Simulation summary

[RS-DDH] BaScAgS2Se (Cmcm): calculated electronic band gap = 2.1 eV
[DFT (PBEsol)] LiCd2AlO4 (I-42m): bulk modulus = 92 GPa
[SevenNet-0 (machine-learned potential)] Rb2SeO2F4 (I4/mmm): atomic volume = 19 A^3/atom
[SevenNet-0 (machine-learned potential)] MgYScHfO6 (R3): modulus of rigidity (Hill average) = 64.91 GPa, Young's modulus (Voigt–Reuss–Hill average) = 169.1 GPa, C11 = 254.2 GPa, C12 = 125.9 GPa, C13 = 87.27 GPa, C33 = 196.4 GPa
[r2SCAN+SOC] ZrZnAl2 (P4/mmm): calculated electronic band gap = 0.0 eV
[TPSS] ScZnNiIn (F-43m): calculated electronic band gap = 0.0 eV
[DFT (PBEsol)] LaAuGa2 (R-3m), +3% biaxial strain in the (0001) plane: electronic DOS in a window of about ±0.2 eV centered on the Fermi energy = 0.447 states/eV per atom, average band velocity magnitude at E_F = 5.202 10⁵ m/s, E_strain = 18.52 meV atom⁻¹, mean in-plane stress (negative in compression) = 4.420 GPa
[DFT (r2SCAN)] TiWIr6 (P4/mmm): atomic volume = 14 A^3/atom
[PBEsol+DMFT] Ag2ZnVTe4 (I-4): largest local d moment surviving at long times in the paramagnet = 1.444 μ_B, maximum instantaneous local moment of a d shell = 2.260 μ_B, quasiparticle mass renormalization = 2.526
[hybrid DFT (HSE06)] SrCaCuGa (R3m) (remark: doubtful: it includes the strain energy of another functional's geometry): formation energy = -0.2 eV per atom
[DFT (r2SCAN)] Pb7S5Se2 (R-3m) (remark: doubtful): electron band mass = 0.17 mₑ
[DFT (r2SCAN)] PbSn2ZnSeS3 (Cm) (remark: doubtful): ⟨ε_∞⟩ = 9.545, long-wavelength index of refraction (isotropic average) = 3.089